DFT results

Calculations on cubic Al1 Mn1 Ru1 Ta1 (F-43m) with SevenNet-0 (machine-learned potential) yield a longitudinal sound velocity v_l (polycrystalline) of 5.069 km/s, a S-wave velocity of the polycrystalline material of 2.314 km/s and a Debye temperature from elastic constants of 320.6 K.
Calculations on rhombohedral B1 Be2 F2 Li1 O3 (R32) with AM05 yield a calculated lowest direct band-gap energy E_dir of 6.391 eV.